compound, theory, remark, common logarithm of the pseudo-unimolecular rate constant in s⁻¹ at 200 °C with the co-reactant at 100 Pa, common logarithm of the pseudo-unimolecular rate constant in s⁻¹ at 300 °C with the co-reactant at 100 Pa, common logarithm of the pseudo-unimolecular rate constant in s⁻¹ at 400 °C with the co-reactant at 100 Pa
the gas-phase reaction MoCp2H2 + NH3 → MoCp2H(NH2) + H2, transition-state theory on ωB97M-V//PBE0-D3(BJ), not checked against measurements; the barrier from the reactants' complex may be much higher, -27.8, -22.3, -18.5
the gas-phase reaction TaEt5 + H2S → TaEt4(SH) + C2H6, transition-state theory on PBE0-D3(BJ), not checked against measurements; the barrier from the reactants' complex may be much higher, -0.7, -0.3, -0.1